{"compound": "amorphous mixed oxide of indium, gallium and zinc in the atomic proportions 1:3:6", "system": "Ga atom (neighbours O at 1.86, 1.89 and 1.90 Å; nearest metal Ga at 2.65 Å; 1.73 Å from the defect) at an O vacancy holding one H (charge 0; as H on metal; the missing O was bonded to 1 In, 2 Ga and 1 Zn; nearest metals Ga at 1.7 Å, Ga at 1.9 Å, Zn at 1.9 Å, In at 2.6 Å and Ga at 3.2 Å)", "method": "LAK on r2SCAN geometries", "remark": "not checked against measurements; a learned potential made the glass; the isotropic part lacks core polarization; this form is never the stable one in HSE06", "⁶⁹Ga isotropic hyperfine coupling constant [MHz]": 1329, "smallest-magnitude principal value of the ⁶⁹Ga hyperfine tensor [MHz]": 1275, "principal ⁶⁹Ga HFCC (middle in magnitude) [MHz]": 1278, "⁶⁹Ga hyperfine tensor eigenvalue of greatest magnitude [MHz]": 1434}
{"compound": "non-crystalline InGaZnO4", "system": "Ga atom (neighbours O at 1.79, 1.83, 1.88 and 1.89 Å; nearest metal Ga at 3.08 Å; 4.19 Å from the defect) at interstitial H (charge 0; as H on metal; nearest metals Zn at 1.7 Å, Zn at 2.7 Å, Zn at 2.8 Å, Ga at 2.9 Å and Zn at 3.0 Å)", "method": "r2SCAN", "remark": "a learned potential made the glass; this method's Ga and In couplings were 30 to 70% too small in two measured radicals; the isotropic part lacks core polarization; this form is never the stable one in HSE06", "⁶⁹Ga isotropic hyperfine coupling constant [MHz]": 15.6, "smallest-magnitude principal value of the ⁶⁹Ga hyperfine tensor [MHz]": 11.6, "principal ⁶⁹Ga HFCC (middle in magnitude) [MHz]": 12.0, "⁶⁹Ga hyperfine tensor eigenvalue of greatest magnitude [MHz]": 23.3}